DFT results

[r2SCAN+rVV10] C8H23Cl2N3V (Cc): calculated smallest valence-to-conduction band separation at the same k-point = 2.32 eV
[HSE06 hybrid DFT] C3HF6KO4S2 (C2/c): calculated smallest valence-to-conduction band separation at the same k-point = 6.65 eV, calculated band-gap energy (incl. SOC) = 6.58 eV
[r2SCAN+U] Mn2Ti3W(PO4)6 (R3): calculated smallest valence-to-conduction band separation at the same k-point = 0.93 eV, calculated band-gap energy (incl. SOC) = 0.93 eV
[HSE06 hybrid DFT] Sc2Te3 (Immm): calculated smallest valence-to-conduction band separation at the same k-point = 1.34 eV, calculated band-gap energy (incl. SOC) = 0.29 eV, calculated smallest direct gap including spin–orbit coupling (SOC) = 1.04 eV
[HSE06 hybrid DFT] KTlCr2O8 (P-3): calculated smallest valence-to-conduction band separation at the same k-point = 3.57 eV, calculated band-gap energy (incl. SOC) = 3.45 eV, calculated smallest direct gap including spin–orbit coupling (SOC) = 3.56 eV
[HSE06 hybrid DFT] Mn2O3F (Imma): calculated smallest valence-to-conduction band separation at the same k-point = 1.62 eV
[HSE06 hybrid DFT] Ti2PS10 (P21212): calculated smallest valence-to-conduction band separation at the same k-point = 1.78 eV, calculated band-gap energy (incl. SOC) = 1.72 eV
[HSE06 hybrid DFT] NaIn2TiBr6 (P-1): calculated smallest valence-to-conduction band separation at the same k-point = 2.42 eV
[HSE06 hybrid DFT] KZnBP2O8 (C2/c): calculated smallest valence-to-conduction band separation at the same k-point = 6.87 eV, calculated band-gap energy (incl. SOC) = 6.85 eV
[HSE06 hybrid DFT] Na2Si2Se5 (Cmcm): calculated smallest valence-to-conduction band separation at the same k-point = 3.55 eV, calculated band-gap energy (incl. SOC) = 3.46 eV
[HSE06 hybrid DFT] NaEuP2S6 (P-1): calculated smallest valence-to-conduction band separation at the same k-point = 0.46 eV
[HSE06 hybrid DFT] CuP4O11 (P-1): calculated smallest valence-to-conduction band separation at the same k-point = 4.72 eV
[GW (G₀W₀@r2SCAN)] SrCa2SnTe4 (P2/m): calculated smallest valence-to-conduction band separation at the same k-point = 2.67 eV, quasiparticle renormalization factor Z at the VBM = 0.78, QP weight at the CBM = 0.79, calculated band-gap energy (incl. SOC) = 2.53 eV, calculated smallest direct gap including spin–orbit coupling (SOC) = 2.55 eV
[HSE06 hybrid DFT] Cs2NiF5 (P4/mmm): calculated smallest valence-to-conduction band separation at the same k-point = 3.71 eV
[HSE06 hybrid DFT] SrPb2I6 (C2/m): calculated smallest valence-to-conduction band separation at the same k-point = 3.47 eV, calculated band-gap energy (incl. SOC) = 2.64 eV, calculated smallest direct gap including spin–orbit coupling (SOC) = 2.67 eV
[r2SCAN+U] Na2FeH2F8 (C2/m): calculated smallest valence-to-conduction band separation at the same k-point = 1.23 eV